PBEsol run on amorphous phase of Ir36Ta24N40, melt-quenched (remark: some light atoms bonded to each other; its elements have begun to separate, so it may depend on the cell's size; not fully relaxed; a learned potential made the glass) finished: typical d_NN(Ta–Ta) = 3.11 Å, typical Ta–Ir distance (closest Ir to each Ta) = 2.73 Å, typical Ta–N distance (closest N to each Ta) = 1.97 Å, typical d_NN(Ir–Ir) = 2.59 Å, typical Ir–N distance (closest N to each Ir) = 2.05 Å, typical d_NN(N–N) = 2.62 Å
PBEsol run on amorphous phase of Ru36Ta24C40, melt-quenched (remark: some light atoms bonded to each other; a learned potential made the glass) finished: typical d_NN(Ta–Ta) = 3.02 Å, typical Ta–Ru distance (closest Ru to each Ta) = 2.69 Å, typical Ta–C distance (closest C to each Ta) = 2.14 Å, typical d_NN(Ru–Ru) = 2.66 Å, typical Ru–C distance (closest C to each Ru) = 2.01 Å, typical d_NN(C–C) = 2.76 Å